Simulation summary

* orthorhombic iron nickel boride FeNiB₂ [Amm2, no. 38]: r2SCAN average DOS within approximately ±0.2 eV of the Fermi level 0.291 states/eV per atom, ⟨vF⟩ 4.162 10⁵ m/s, spin polarisation in the vicinity of the Fermi level -3.95 %, maximum local spin moment 1.720 μ_B
* 4H-Ge [P6₃/mmc, no. 194], +3.6% shear strain between [1-100] and [11-20]: PET-MAD-S 1.6 (machine-learned potential) energy difference ΔE with respect to the unstrained lattice 3.302 meV/atom, shear stress τ 1.324 GPa
* trigonal ruthenium niobium phosphide RuNbP₂ [P3m1, no. 156], at 6 GPa: PBEsol volume per atom 16.1 Å³ per atom
* monoclinic GeN₄Si₂ [P2₁/m, no. 11], -2.4% biaxial strain in the (001) plane: PBEsol avg. in-plane stress (+ = tension) -10.49 GPa